Computed values

cubic Cs$_6$TaNbSe$_8$ (cesium tantalum niobium selenide) [P$\bar{4}$3m], lattice parameters set to Cs$_6$TaNbPo$_8$ values; DFT (PBEsol); mean electron effective mass: 0.93 m_e
rhombohedral potassium lanthanum sulfide [R$\bar{3}$m]; PBEsol+D3; mean electron effective mass: 0.65 m_e
triclinic C$_2$H$_7$N$_3$S$_2$ [P$\bar{1}$]; PBEsol+D3; mean electron effective mass: 1.65 m_e
hexagonal RbY$_2$TlSe$_4$ (rubidium yttrium thallium selenide) [P$\bar{6}$m2], (11$\bar{2}$0) in-plane biaxial strain of +2%; DFT (PBEsol) (remark: doubtful); mean electron effective mass: 0.68 m_e
tetragonal Fr$_2$AsOF$_5$ [I4mm], [110] axis strained uniaxially by -0.8%; DFT (PBEsol); mean electron effective mass: 0.75 m_e
triclinic Li$_2$CdSiTe$_4$ [P1]; DFT (r2SCAN); mean electron effective mass: 0.95 m_e
trigonal HfZr$_2$SiC$_4$ [P3m1], at 2.5 GPa; DFT (PBEsol); mean electron effective mass: 0.50 m_e
SrCu2O2 [I41/amd], -2% biaxial strain in the (100) plane; DFT (r2SCAN); mean electron effective mass: 0.35 m_e